Simulation summary

[ωB97M-V/SMD//B3LYP-D4 with 12 explicit outer waters plus a DLPNO-CCSD(T) correction found without them] complexation reaction [MoO2(OH)2(H2O)] + C4H6O5 ⇌ [MoO2(C4H4O5)(H2O)2] + H2O in aqueous medium, ligand, in any protonation state: L-malate (remark: not checked against measurements, and ωB97M-V/SMD's mean absolute error on binding constants is 1.8 log units): log K_eq at 25 °C = 6.0
[DLPNO-CCSD(T)/CBS//B3LYP-D4 plus ωB97M-V/SMD solvation with no outer waters] complexation reaction [Si(OH)4] + C4H6O6 ⇌ [Si(C4H5O6)(OH)3] + H2O in aqueous medium, ligand, in any protonation state: L-tartrate (remark: not checked against measurements, and ωB97M-V/SMD's mean absolute error on binding constants is 8.1 log units): log K_eq at 25 °C = -1.7
[ωB97M-V/SMD//B3LYP-D4 with 12 explicit outer waters plus a DLPNO-CCSD(T) correction found without them] reaction [Hf(C2H5NO2)(OH)4(H2O)] + C2H5NO2 ⇌ [Hf(C2H4NO2)2(OH)2(H2O)] + 2 H2O in aqueous solution, ligand, in any protonation state: glycinate (remark: not checked against measurements, and ωB97M-V/SMD's mean absolute error on binding constants is 1.8 log units): log K_eq at 25 °C = 5.1
[ωB97M-V/SMD//B3LYP-D4 with 12 explicit outer waters] complexation reaction [WO2(C2H4NO2)(OH)(H2O)] + C2H5NO2 ⇌ [WO2(C2H4NO2)(C2H5NO2)(OH)] + H2O in aqueous medium, ligand, in any protonation state: glycinate (remark: not checked against measurements, and ωB97M-V/SMD's mean absolute error on binding constants is 1.8 log units): log K_eq at 25 °C = -2.1, standard reaction free energy ΔG° at 25 °C = 11.9 kJ mol⁻¹
[ωB97M-V/SMD//B3LYP-D4 with 12 explicit outer waters plus a DLPNO-CCSD(T) correction found without them] aqueous equilibrium [WO3(OH)]⁻ + C2H5NO2 ⇌ [WO2(C2H4NO2)(OH)2]⁻, ligand, in any protonation state: glycinate (remark: not checked against measurements, and ωB97M-V/SMD's mean absolute error on binding constants is 1.8 log units): log K_eq at 25 °C = 3.1
[ωB97M-V/SMD//B3LYP-D4 with 12 explicit outer waters plus a DLPNO-CCSD(T) correction found without them] reaction [MoO4]²⁻ + C3H6O3 ⇌ [MoO3(C3H4O3)]²⁻ + H2O in aqueous solution, ligand, in any protonation state: L-lactate (remark: not checked against measurements, and ωB97M-V/SMD's mean absolute error on binding constants is 1.8 log units): log K_eq at 25 °C = 5.8
[ωB97M-V/SMD//B3LYP-D4 with 12 explicit outer waters plus a DLPNO-CCSD(T) correction found without them] reaction [Zr(OH)4(H2O)2] + C2H5NO2 ⇌ [Zr(C2H4NO2)(OH)3(H2O)] + 2 H2O in aqueous solution, ligand, in any protonation state: glycinate (remark: not checked against measurements, and ωB97M-V/SMD's mean absolute error on binding constants is 1.8 log units): log K_eq at 25 °C = 1.9
[r²SCAN-D4/SMD//B3LYP-D4 with 12 explicit outer waters] reaction [Hf(O2)(OH)4(H2O)]²⁻ + H2O2 ⇌ [Hf(HO2)(O2)(OH)3(H2O)]²⁻ + H2O in aqueous solution, ligand, in any protonation state: peroxide (remark: not checked against measurements, and ωB97M-V/SMD's mean absolute error on binding constants is 1.8 log units): log K_eq at 25 °C = 1.9
[ωB97M-V/SMD//B3LYP-D4 with no outer waters] the aqueous equilibrium [WF4(OH)(H2O)] + HF ⇌ [WF5(H2O)] + H2O (remark: not checked against measurements, and ωB97M-V/SMD's mean absolute error on binding constants is 8.1 log units): log K_eq at 25 °C = 1.6, standard reaction free energy ΔG° at 25 °C = -9.4 kJ mol⁻¹
[ωB97M-V/SMD//B3LYP-D4 with 12 explicit outer waters] complexation reaction [TaF2(OH)3(H2O)] + HF ⇌ [TaF3(OH)2(H2O)] + H2O in aqueous medium (remark: not checked against measurements, and ωB97M-V/SMD's mean absolute error on binding constants is 1.8 log units): log K_eq at 25 °C = 3.7, standard reaction free energy ΔG° at 25 °C = -20.9 kJ mol⁻¹
[PBE0-D3(BJ)/SMD//B3LYP-D4 with no outer waters] complexation reaction [RuF3(OH)(H2O)2] + HF ⇌ [RuF4(H2O)2] + H2O in aqueous medium (remark: not checked against measurements, and ωB97M-V/SMD's mean absolute error on binding constants is 8.1 log units): log K_eq at 25 °C = 0.8
[ωB97M-V/SMD//B3LYP-D4 with 12 explicit outer waters plus a DLPNO-CCSD(T) correction found without them] complexation reaction [Zr(OH)4(H2O)2] + C2H4O3 ⇌ [Zr(C2H2O3)(OH)2(H2O)3] + H2O in aqueous medium, ligand, in any protonation state: glycolate (remark: not checked against measurements, and ωB97M-V/SMD's mean absolute error on binding constants is 1.8 log units): log K_eq at 25 °C = 10.9
[PBE0-D3(BJ)/SMD//B3LYP-D4 with 12 explicit outer waters] reaction [MoO4]²⁻ + C6H8O7 ⇌ [MoO2(C6H5O7)(OH)]²⁻ + H2O in aqueous solution, ligand, in any protonation state: citrate (remark: not checked against measurements, and ωB97M-V/SMD's mean absolute error on binding constants is 1.8 log units): log K_eq at 25 °C = 4.6
[ωB97M-V/C-PCM//B3LYP-D4 with no outer waters] ligand exchange [Hf(OH)6]²⁻ + C4H6O6 → [Hf(C4H3O6)(OH)3(H2O)]²⁻ + 2 H2O in water, ligand, in any protonation state: L-tartrate (remark: not checked against measurements, and ωB97M-V/SMD's mean absolute error on binding constants is 8.1 log units): log K_eq at 25 °C = 25.3
[DLPNO-CCSD(T)/CBS//B3LYP-D4 plus ωB97M-V/SMD solvation with no outer waters] complexation reaction [B(OH)3] + C2H4O2 ⇌ [B(C2H3O2)(OH)2] + H2O in aqueous medium, ligand, in any protonation state: acetate (remark: not checked against measurements, and ωB97M-V/SMD's mean absolute error on binding constants is 8.1 log units): log K_eq at 25 °C = -4.9
[r²SCAN-D4/SMD//B3LYP-D4 with 12 explicit outer waters] complexation reaction [TaO(OH)3(H2O)2] + C7H6O2 ⇌ [Ta(C7H5O2)(OH)4(H2O)] + H2O in aqueous medium, ligand, in any protonation state: benzoate (remark: not checked against measurements, and ωB97M-V/SMD's mean absolute error on binding constants is 1.8 log units): log K_eq at 25 °C = 2.7